Q: What does ωB97M-V/SMD//B3LYP-D4 give for the aqueous cleavage of the Si-N bond of Si(OH)3-NHSiH3 (a cluster model of silicon nitride) by HF (2 further explicit waters, etchant at 1 mol/L, associative path) (remark: this method missed its lab check; ωB97M-V's Si-N barriers are far below those from measured etch rates)?
A: The overall free-energy barrier ΔG‡ (25 °C, largest climb from the reactants or any earlier minimum) is 56.0 kJ mol⁻¹, the base-10 logarithm of the per-bond Eyring rate in s⁻¹ at 25 °C and an etchant concentration of 1 mol L⁻¹ is 3.0 and the common logarithm of the per-bond second-order rate constant k$_2$ in L mol⁻¹ s⁻¹ (Eyring theory, 25 °C, infinite dilution) is 3.0.

Task: estimate the PBE0-D3(BJ)/SMD//B3LYP-D4 result for Si–C bond cleavage in the SiC or SiCO cluster model Si(OH)$_3$-CH$_2$SiH$_3$ by HF in aqueous solution (3 further explicit waters, etchant at 1 mol/L, a second alternative to the lowest path found, direct path with no adduct) (remark: this method missed its lab check).
Answer: overall free-energy barrier ΔG‡ (25 °C, largest climb from the reactants or any earlier minimum) 165.0 kJ mol⁻¹

Q: What does ωB97M-V/SMD//B3LYP-D4 give for the Si–Si bond-breaking reaction of F⁻ with Si(OH)$_3$-Si(GeH$_3$)$_3$, a cluster model for SiGe, in water (3 added explicit waters, c(etchant) = 1 mol/L, along the associative path) (remark: this method missed its lab check)?
A: The overall free-energy barrier ΔG‡ (25 °C, largest climb from the reactants or any earlier minimum) is 40.4 kJ mol⁻¹, the base-10 logarithm of the per-bond Eyring rate in s⁻¹ at 25 °C and an etchant concentration of 1 mol L⁻¹ is 5.7 and the common logarithm of the per-bond second-order rate constant k$_2$ in L mol⁻¹ s⁻¹ (Eyring theory, 25 °C, infinite dilution) is 5.7.

Task: estimate the LC-ωPBE-D3(BJ)/SMD//B3LYP-D4 result for the aqueous H$_2$O$_2$ etch step on an oxidized Ti nitride surface (cluster TiF$_3$-NH$_2$, Ti-N bond broken, O-O bond kept) (microsolvated by 3 extra waters, 1 mol/L etchant, metal binds the entering ligand first) (remark: this method missed its lab check; the metal has fewer neighbors than in many solids, so may react far more easily than its film; the metal may hold too few waters; ωB97M-V's barriers on metals are below measured ones).
Answer: overall free-energy barrier ΔG‡ (25 °C, largest climb from the reactants or any earlier minimum) 44.1 kJ mol⁻¹ and base-10 logarithm of the per-bond Eyring rate in s⁻¹ at 25 °C and an etchant concentration of 1 mol L⁻¹ 5.1